{"compound": "Mg3Ag12Al", "space_group": "P4/mmm, No. 123", "system": "neutral aluminum interstitial (Al_i), 32-atom supercell, elemental reference states", "method": "HSE06", "remark": "doubtful: it includes the strain energy of another functional's geometry", "formation enthalpy [eV]": 2.6}
{"compound": "Fe3RhCo2", "space_group": "P4/mmm, No. 123", "system": "neutral missing rhodium atom (v_Rh), 24-atom supercell, elemental reference states", "method": "PBEsol", "formation enthalpy [eV]": 1.8}
{"compound": "Zr2V3Ir", "space_group": "P6_3/mmc, No. 194", "system": "neutral vanadium on the iridium site, 36-atom supercell, elemental reference states", "method": "vdW-DF-cx", "remark": "doubtful: it includes the strain energy of another functional's geometry", "formation enthalpy [eV]": 2.5}
{"compound": "Y2TiPd9", "space_group": "P4/mmm", "system": "neutral Y interstitial, 24-atom cell, from the pure elements", "method": "MS-PBEl", "remark": "doubtful: it includes the strain energy of another functional's geometry", "formation enthalpy [eV]": 5.8}
{"compound": "V6Al2C", "space_group": "Immm", "system": "neutral V vacancy (14-fold site), 36-atom cell, from the pure elements", "method": "AM05", "remark": "doubtful: it includes the strain energy of another functional's geometry", "formation enthalpy [eV]": 3.6}
{"compound": "CsBeBr3", "space_group": "R3m, No. 160", "system": "neutral missing bromine atom (v_Br), 35-atom supercell, elemental reference states", "method": "PBEsol", "formation enthalpy [eV]": 3.5}
{"compound": "SrAg2SiSSe3", "space_group": "P1, No. 1", "system": "neutral missing selenium atom (v_Se) (site 3 of 3), 32-atom supercell, elemental reference states", "method": "rVV10", "remark": "doubtful: it includes the strain energy of another functional's geometry", "formation enthalpy [eV]": 1.6}
{"compound": "Al4PAsSb2", "space_group": "I-4, No. 82", "system": "neutral missing arsenic atom (v_As), 40-atom supercell, elemental reference states", "method": "r2SCAN", "formation enthalpy [eV]": 4.1}
{"compound": "PtCu3Zn4", "space_group": "Pmma, No. 51", "system": "neutral zinc on the platinum site (Zn_Pt), 32-atom supercell, elemental reference states", "method": "r2SCAN+SOC", "remark": "doubtful: it includes the strain energy of another functional's geometry", "formation enthalpy [eV]": 1.1}
{"compound": "Zr2N2O", "space_group": "C2/m, No. 12", "system": "neutral missing zirconium atom (v_Zr) (6-fold site), 30-atom supercell, elemental reference states", "method": "r2SCAN+rVV10", "formation enthalpy [eV]": 12.6}
{"compound": "Mg2Cd3HgS6", "space_group": "Cm, No. 8", "system": "neutral mercury on the magnesium site (Hg_Mg) (site 2 of 2), 36-atom supercell, elemental reference states", "method": "MACE-MPA-0+D3(BJ) (machine-learned potential)", "formation enthalpy [eV]": 2.6}
{"compound": "Y3Sc2InN6", "space_group": "P2/m, No. 10", "system": "neutral scandium on the yttrium site (Sc_Y) (site 1 of 2), 24-atom supercell, elemental reference states", "method": "MS2", "remark": "doubtful: it includes the strain energy of another functional's geometry", "formation enthalpy [eV]": -0.4}
{"compound": "In6P3AsSb2", "space_group": "Pm", "system": "neutral P vacancy (site 3 of 3), 24-atom cell, from the pure elements", "method": "GAM", "remark": "doubtful: it includes the strain energy of another functional's geometry", "formation enthalpy [eV]": 1.6}
{"compound": "Sr3Mn2O7", "space_group": "I4/mmm, No. 139", "system": "neutral missing oxygen atom (v_O) (site 2 of 3), 48-atom supercell, elemental reference states", "method": "PBEsol", "remark": "not the ground state", "formation enthalpy [eV]": 3.1}
{"compound": "Si5C3", "space_group": "I-42m, No. 121", "system": "neutral silicon interstitial (Si_i), C-rich limit, 32-atom supercell", "method": "LDA", "remark": "doubtful: it includes the strain energy of another functional's geometry", "formation enthalpy [eV]": 4.5}
{"compound": "SrCa2CuF8", "space_group": "P-1, No. 2", "system": "neutral hydrogen in an interstitial position (H_i), 36-atom supercell, elemental reference states", "method": "HSE06", "remark": "doubtful: it includes the strain energy of another functional's geometry", "formation enthalpy [eV]": 0.9}
{"compound": "LiHfPtAl", "space_group": "F-43m, No. 216", "system": "neutral missing platinum atom (v_Pt), 32-atom supercell, elemental reference states", "method": "HSE06", "remark": "doubtful: it includes the strain energy of another functional's geometry", "formation enthalpy [eV]": 5.9}
{"compound": "TiTaGe", "space_group": "I4/mmm", "system": "neutral Ti vacancy, 30-atom cell, from the pure elements", "method": "PET-MAD-S 1.6 (machine-learned potential)", "formation enthalpy [eV]": 3.2}
{"compound": "BaGa3Al4", "space_group": "P4/mmm, No. 123", "system": "neutral missing gallium atom (v_Ga) (8-fold site), 32-atom supercell, elemental reference states", "method": "HSE06", "remark": "doubtful: it includes the strain energy of another functional's geometry", "formation enthalpy [eV]": 0.5}
{"compound": "HfTa3V8", "space_group": "P3m1, No. 156", "system": "neutral vanadium on the tantalum site (next to 1 Hf, 3 Ta and 12 V), 36-atom supercell, elemental reference states", "method": "SOGGA", "remark": "doubtful: it includes the strain energy of another functional's geometry", "formation enthalpy [eV]": 0.9}
{"compound": "Ba4SbS2", "space_group": "P2_1/m, No. 11", "system": "neutral antimony on the sulfur site (Sb_S), 28-atom supercell, elemental reference states", "method": "r2SCAN", "formation enthalpy [eV]": 1.8}
{"compound": "Ge6STe5", "space_group": "P1", "system": "neutral Te-on-Ge antisite (site 5 of 6), 24-atom cell, from the pure elements", "method": "HSE06", "remark": "doubtful: it includes the strain energy of another functional's geometry", "formation enthalpy [eV]": 1.4}
{"compound": "MgCd2SSe2", "space_group": "Immm, No. 71", "system": "neutral missing magnesium atom (v_Mg), 30-atom supercell, elemental reference states", "method": "HSE06", "remark": "doubtful: it includes the strain energy of another functional's geometry", "formation enthalpy [eV]": 4.9}
{"compound": "La5YAs6", "space_group": "C2/m", "system": "neutral Y interstitial, 36-atom cell, from the pure elements", "method": "AM05", "remark": "doubtful: it includes the strain energy of another functional's geometry", "formation enthalpy [eV]": 1.6}
{"compound": "Cd8S3Se5", "space_group": "P3m1, No. 156", "system": "neutral missing cadmium atom (v_Cd) (site 5 of 8), 48-atom supercell, elemental reference states", "method": "PET-OMat-S (machine-learned potential)", "formation enthalpy [eV]": 3.1}
{"compound": "Rh6CuAl5", "space_group": "C2/m", "system": "neutral Cu-on-Rh antisite (next to 6 Al and 2 Cu), 36-atom cell, from the pure elements", "method": "r2SCAN", "formation enthalpy [eV]": 1.4}
{"compound": "Hf3TaS2Se6", "space_group": "P2/m, No. 10", "system": "neutral selenium on the sulfur site (Se_S), 36-atom supercell, elemental reference states", "method": "HSE06+D3(BJ)", "remark": "doubtful: it includes the strain energy of another functional's geometry", "formation enthalpy [eV]": 0.5}
{"compound": "Mo4As3P", "space_group": "Pm, No. 6", "system": "neutral arsenic interstitial (As_i), 32-atom supercell, elemental reference states", "method": "OFR2", "remark": "doubtful: it includes the strain energy of another functional's geometry", "formation enthalpy [eV]": 3.8}
{"compound": "Ta2Sn3Se10", "space_group": "P-1, No. 2", "system": "neutral selenium on the tin site (Se_Sn) (site 2 of 2), 30-atom supercell, elemental reference states", "method": "vdW-DF-cx", "remark": "doubtful: it includes the strain energy of another functional's geometry", "formation enthalpy [eV]": 1.6}
{"compound": "Sc3Rh2Ag", "space_group": "P4/mmm", "system": "neutral Ag vacancy, 24-atom cell, from the pure elements", "method": "vdW-DF3-opt2", "remark": "doubtful: it includes the strain energy of another functional's geometry", "formation enthalpy [eV]": 1.3}
{"compound": "LaIr2Ga2", "space_group": "I4/mmm, No. 139", "system": "neutral missing gallium atom (v_Ga), 25-atom supercell, elemental reference states", "method": "MACE-MPA-0 (machine-learned potential)", "formation enthalpy [eV]": 2.5}
{"compound": "Ag6GaAl", "space_group": "P4/mmm, No. 123", "system": "neutral oxygen in an interstitial position (O_i), 32-atom supercell, elemental reference states", "method": "SevenNet-0 (machine-learned potential)", "formation enthalpy [eV]": -1.0}